{"formula": "P at the [1-210](20-21) STGB in hcp Ru (tilt axis [1-210], boundary plane (20-21))", "case": "A = 0.72 nm² per solute", "xc": "r2SCAN meta-GGA", "remark": "not checked against measurements; the host has moments that may be an artifact", "free-surface segregation energy from a substitutional site in bulk Ru (negative if bound) (solute at its most stable site on either fracture surface) [eV]": -3.21}